transition-state theory on optB88-vdW//r2SCAN+rVV10 (no better than guessing on published processes) run on clean ruthenium (0001) versus OH-terminated amorphous SiO2 (4.1 OH/nm²), initial uptake of tricarbonyl(trimethylenemethane)ruthenium after the inhibitor thiophene (100 Pa; a full layer wherever it stays), P_prec = 10 Pa (remark: r2SCAN+rVV10 missed its lab check on sticking probabilities; first steps on ideal surfaces, not a film's selectivity; one patch of a glass that a learned potential made; the limits are for a further step that takes 1 s or no time; the reference surface relaxed to a lower form; the slab has a lower form; this approach missed its lab check on selectivity; uptake on Ru(0001) may be too high) finished: lower limit of log10 of the uptake rate on Ru(0001) over that on SiO2 (250 °C) = 0.5, lower limit of log10 of the uptake rate on Ru(0001) over that on SiO2 (350 °C) = -1.0, upper limit of log10 of the uptake rate on Ru(0001) over that on SiO2 (250 °C) = 2.7, upper limit of log10 of the uptake rate on Ru(0001) over that on SiO2 (350 °C) = 4.5
PBEsol on r2SCAN geometries run on nickel monoaluminide (NiAl) [Pm-3m], Ga substituting for Al at the (110) antiphase boundary, displacement vector 1/2[1-11], after lateral displacement from the ideal structure (remark: not checked against measurements) finished: segregation energy (on the site nearest the fault plane, negative if bound) = -0.123 eV
DD-PBE0 run on self-trapped holes (a peroxide at charge +2) in amorphous In-Zn oxide (In:Zn = 1:1), mean over sites at the top of the valence band (remark: a learned potential made the glass; not checked against measurements, and a related check on crystals missed) finished: transition level below conduction band (+2/0) = 1.45 eV, transition level above valence band (+2/0) = 1.18 eV
LAK + defect scattering theory run on rhodium silicide (RhSi) [Pnma], interstitial Si (Si_i) (remark: not checked against measurements; only the initial slope, as a whole at.% may add far less; may not be converged with the cell's size; may depend on the cell's size) finished: residual resistivity in the dilute limit (averaged over directions) = 209 μΩ cm per at.%
r2SCAN+rVV10 run on Ca in place of Al at the 180° domain wall on (10-10) in wurtzite AlN, the zigzag inversion boundary IDB*, charge -1, one defect per 185 Å² of wall finished: shortest bond of Ca (at its best place at the wall) = 2.17 Å, Bader charge of Ca (at its best place at the wall) = 1.41 e, shortest bond of Ca (in its preferred domain) = 2.19 Å, Bader charge of Ca (in its preferred domain) = 1.41 e
PBEsol ΔSCF on r2SCAN geometries run on amorphous HfO2 sandwiched between two Pt(111) electrodes, Hf atom (bonded to 7 O at 2.07 to 2.37 Å; 5.5 Å into the amorphous HfO2 from the electrode's outer plane) in a stack (remark: atoms' shifts narrowly missed their lab check; one small model of the interface; the stack has a lower, rebuilt form; the oxide's binding energies are probably too high) finished: difference of the Hf 4f binding energy from that of gaseous HfF4 (the solid's counted from the Fermi level, and the gas's from the vacuum level) = -9.04 eV
CCSD(T)//ωB97X-D3(BJ) run on gas-phase dissociative ionization e⁻ + ReO(NMe2) → Re(NMe2)⁺ + O + 2 e⁻ (remark: not checked against measurements; a large triples correction; a ground state's spin is unsure) finished: thermochemical threshold energy at 0 K = 13.74 eV
r2SCAN ΔSCF run on In2O3 with an amorphous structure, nearest metal to an H on metal at interstitial H (charge -1) (remark: not checked against measurements; a learned potential made the glass; some sites include a lasting rearrangement of the glass; most sites probably have a lower form) finished: scatter (1σ) of the core-level In 3d binding-energy shift (over 16 sites where that is In) = 0.19 eV